With PET-OMat-S (machine-learned potential), we obtain for neutral V_Ge (site 1 of 5) in SiGe5N8 in Pm (28 atoms per supercell, pure elements as reference) a formation energy of 8.9 eV.